Calculated properties

Task: estimate the r²SCAN+rVV10 result for the reaction O-H* + AlMe2(OiPr) → O-AlMe(OiPr)* + CH4 (AlMe2(OiPr) = isopropoxodimethylaluminium) at a full inhibitor layer of acetic acid (bound by AcOH + OH* → C2H3O2* + H2O; 3.4 per nm²), less one molecule per cell, on OH-terminated amorphous SiO2 (4.1 OH nm⁻²) (1.45 nm² periodic slab model) (remark: one patch of a glass that a learned potential made; the slab has a lower form).
Answer: q_Bader of the reacting O atom at the transition state -1.57 e, q_Bader of the reacting H atom at the transition state 0.54 e, q_Bader of the reacting Al atom at the transition state 2.48 e and q_Bader of the reacting C atom at the transition state -0.69 e